tetragonal Ti2Zn2In in I4/mmm, tetragonal; r²SCAN; D_calc 6.82 g/cm3; energy relative to the most stable decomposition products 41 meV/atom; E_coh 3.18 eV/atom; DOS at E_F 0.24 per eV per atom
SrAu3Ga4 in P4/mmm, (211) surface; r²SCAN; work function φ 3.63 eV